Calculated properties

PBEsol gives MgZn5Te6 (space group P3m1) (remark: without LO-TO splitting) a maximum zone-center phonon frequency (no LO-TO splitting) of 288 cm^-1.

HSE06+D3 predicts that HfSnPtSe6 (space group R3) (pressure: 4 GPa) has a calculated direct gap E_g,dir of 1.633 eV.

GAM predicts that Y2CoIn8 (space group P4/mmm) has a N(E) within ~0.4 eV of E_F of 0.457 states/eV per atom.

r2SCAN gives Co2BiO6 (space group P-31m) a N(E) within ~0.2 eV of E_F of 0.537 states/eV per atom, a degree of spin polarisation around E_F of -73.25 % and a largest single-site spin moment (m_max) of 0.442 μ_B.

SevenNet-0 (machine-learned potential) predicts that CoPt4Ni3Si4 (space group Pm) (remark: without LO-TO splitting) has a maximum zone-center phonon frequency (no LO-TO splitting) of 419 cm^-1.

r2SCAN50 predicts that AuAlS2 (space group R3m) has a lowest photon energy hν with α ≥ 10 μm⁻¹ of 5.517 eV, a R at 589 nm of 18.05 %, a n(589 nm) of 2.477, an imaginary part of the refractive index at 589 nm of 0.000, a n(193 nm) of 3.515 and an imaginary part of the refractive index at 193 nm of 1.655.

PBEsol gives Ga2B3As3Sb2 (space group Imm2) a N(E) within ~0.2 eV of E_F of 0.142 states/eV per atom.

HSE06 predicts that SrCaMg4Al4N8 (space group P1) ((001) plane strained biaxially by +0.75%) has a calculated band-gap energy of 3.51 eV.